crystal  system  theory  remark  result
fluorinated β-Ga2O3(010), with 11.6 F per nm²  ligand transfer F* + TiCl4 → Cl* + TiFCl3, which hands Cl to a top Ga atom (originally bonded to 3 F and 2 O; already with 1 Cl in place of as many F), 1.37 nm² cell  r2SCAN+rVV10  this method missed its lab check on barriers; a higher saddle may lie on the way; a lower path may exist; the surface is metastable, as it has a lower form  forward activation barrier starting from the adsorbed reactant 0.63 eV; ETS − E_separated reactants -0.63 eV; activation energy of the reverse reaction, measured from the adsorbed products 0.79 eV
hydroxylated monoclinic HfO2(-111) surface with terminal and bridging OH densities of 2.3 and 2.3 nm⁻², respectively  reaction O-H* + SiMe2(NMe2)2 → O-SiMe2(NMe2)* + HNMe2 (first ligand exchange), periodic surface cell, 1.31 nm²  rev-vdW-DF2//r2SCAN+rVV10  r2SCAN+rVV10 missed its lab check on barriers; a higher saddle may lie on the way; a lower path may exist; the barrier may be largely the molecule's release from another site  surface reaction barrier from the adsorbed reactant, E_act 0.88 eV; ETS − E(separated reactants) -0.22 eV; overall kinetic barrier for reaction and desorption (largest cumulative climb between any state and a later one) 0.88 eV
slab of Si(111) whose top-layer atoms are each capped with one F  etch step (*Si)3SiF + H2O(g) → (*Si)3Si(OH) + HF(g) (H2O replacing F), supercell cross-section 1.15 nm²  RPBE//r2SCAN+rVV10  r2SCAN+rVV10 missed its lab check on barriers  E(TS) − E(adsorbed reactants) 0.93 eV; energy of the transition state with respect to the infinitely separated reactants 1.19 eV; activation energy of the reverse reaction starting from the adsorbed products 0.67 eV; overall barrier height (greatest energy of any state above any preceding one, desorption steps included) 1.19 eV
amorphous SiO2 surface with an OH density of 4.1 nm⁻²  reaction O-H* + (O)2ZrCl2* → (O)3ZrCl* + HCl (later ligand exchange; following O-H* + ZrCl4 → O-ZrCl3* + HCl and then O-H* + O-ZrCl3* → (O)2ZrCl2* + HCl; the grafted Zr is bonded to two O and one OH of the surface), periodic surface cell, 1.45 nm²  r2SCAN+rVV10  this method missed its lab check on barriers; one patch of a glass that a learned potential made  reaction barrier 0.97 eV; reverse reaction barrier relative to the adsorbed product state 0.28 eV; overall kinetic barrier for reaction and desorption (largest cumulative climb between any state and a later one) 1.32 eV
bare (0001) face of ruthenium  reaction Mo(PhEt)2 → C16H19Mo* + H* (by C-H scission; Mo(PhEt)2 = bis(ethylbenzene)molybdenum), simulation cell cross-section 1.01 nm²  optB88-vdW//r2SCAN+rVV10  r2SCAN+rVV10 missed its lab check on barriers; crowded by its periodic images; the adsorbed molecule has a nearly broken bond  ETS − EIS, with the adsorbed state as initial state (IS) 0.20 eV
clean Si0.5Ge0.5(001)-(2×1) surface, pseudomorphically strained to Si (−2.0% strain)  reaction As (adatom) + Si (top layer) → As (top layer) + Si (adatom) (an adatom's exchange into the top layer), periodic surface cell, 2.36 nm²  r2SCAN+rVV10  not checked against measurements; one random arrangement of the alloy  reaction barrier 1.08 eV; reverse reaction barrier 0.87 eV
bare TiN(100)  reaction MoO2Cl2 → MoO2Cl* + Cl* at a full inhibitor layer of hexafluoroacetylacetone (enol) (bound by Hhfac → C5HO2F6* + ½ H2; 2.8 per nm²), 1.78 nm² cell  optB88-vdW//r2SCAN+rVV10  not checked against measurements; an unconfirmed saddle; its electronic state is in doubt  ETS − EIS, with the adsorbed state as initial state (IS) 0.89 eV
AlN(0001) surface with hydrogen adatoms  reaction SiH4(g) + H* → SiH3* + H2(g) (exchange with a surface group; the molecule's H atom bonds to the surface group's H atom, and the rest of the molecule stays on the surface) at a surface Al atom, θ_H = 0.75 ML, cell area 1.00 nm²  r2SCAN+rVV10  not checked against measurements  surface reaction barrier from the adsorbed reactant, E_act 1.11 eV; ETS − E(separated reactants) 0.20 eV; reverse reaction barrier relative to the adsorbed product state 1.01 eV
2×1-reconstructed Ge(001), otherwise Cl-terminated  reaction SiH2Cl2(g) → SiHCl2* + H* (dissociative adsorption) at the two atoms of one dimer (bare Ge and bare Ge), periodic surface cell, 2.56 nm²  RPBE//r2SCAN+rVV10  r2SCAN+rVV10 missed its lab check on barriers  surface reaction barrier from the adsorbed reactant, E_act 0.86 eV; ETS − E(separated reactants) 0.91 eV; reverse reaction barrier 1.39 eV; energetic span of the reaction path (largest rise from any state to a later one) 0.91 eV
bare (110) face of molybdenum  reaction MeSH → SMe* + H* (by S-H scission; MeSH = methanethiol), simulation cell cross-section 1.12 nm²  rev-vdW-DF2//r2SCAN+rVV10  r2SCAN+rVV10 missed its lab check on barriers  ETS − EIS, with the adsorbed state as initial state (IS) 0.17 eV; energy of the transition state with respect to the separated reactants -1.46 eV
adsorbate-free Si-terminated Ge(001) surface with 2×1 periodicity  reaction GeH4(g) → GeH3* + H* (dissociative adsorption) at the two atoms of one dimer (bare Si and bare Si), periodic surface cell, 2.56 nm²  RPBE//r2SCAN+rVV10  r2SCAN+rVV10 missed its lab check on barriers  surface reaction barrier from the adsorbed reactant, E_act 0.20 eV; ETS − E(separated reactants) 0.30 eV; reverse reaction barrier 2.06 eV; energetic span of the reaction path (largest rise from any state to a later one) 0.30 eV
otherwise H-terminated 4H-SiC(11-20)  reaction SiH2Cl2(g) → SiHCl2* + H* (dissociative adsorption; SiHCl2 goes to the C atom and H to the Si atom) at two bonded surface atoms (bare Si and bare C), periodic surface cell, 1.07 nm²  r2SCAN+rVV10  this method missed its lab check on barriers  surface reaction barrier from the adsorbed reactant, E_act 0.12 eV; ETS − E(separated reactants) -0.38 eV; reverse reaction barrier 2.08 eV; energetic span of the reaction path (largest rise from any state to a later one) 0.12 eV
fluorinated α-Al2O3(0001) with 15.3 F/nm²  ligand transfer F* + AlCl(CH3)2 → Cl* + AlF(CH3)2, which hands Cl to a top Al atom (originally bonded to 3 O and 3 F), 1.37 nm^2 surface supercell  RPBE//r2SCAN+rVV10  r2SCAN+rVV10 missed its lab check on barriers; a surface atom is also pulled from its site  forward activation barrier starting from the adsorbed reactant 1.42 eV; ETS − E_separated reactants 1.65 eV; activation energy of the reverse reaction, measured from the adsorbed products 0.61 eV
Co(0001)-(1×1)-H with H in fcc sites  reaction HfCl4 → HfCl3* + Cl*, simulation cell cross-section 0.84 nm²  rev-vdW-DF2//r2SCAN+rVV10  r2SCAN+rVV10 missed its lab check on barriers; a higher saddle may lie on the way  ETS − EIS, with the adsorbed state as initial state (IS) 0.87 eV; energy of the transition state with respect to the separated reactants 0.47 eV
amorphous WO3 surface bearing 4.1 OH groups per square nanometer, a model of the native oxide on W metal  reaction O-H* + RuO4 → O-RuO3(OH)*, simulation cell cross-section 1.46 nm²  HSE06-D3(BJ)//r2SCAN+rVV10  r2SCAN+rVV10 missed its lab check on barriers; a lower path may exist; one patch of a glass that a learned potential made  ETS − EIS, with the adsorbed state as initial state (IS) 1.20 eV; energy of the transition state with respect to the separated reactants 0.62 eV
bare (111) face of rhodium  reaction aniline → NHPh* + H* (by N-H scission), simulation cell cross-section 0.99 nm²  RPBE//r2SCAN+rVV10  r2SCAN+rVV10 missed its lab check on barriers; its electronic state is in doubt; r2SCAN+rVV10's magnetism here may be an artefact  ETS − EIS, with the adsorbed state as initial state (IS) 1.04 eV; energy of the transition state with respect to the separated reactants 0.36 eV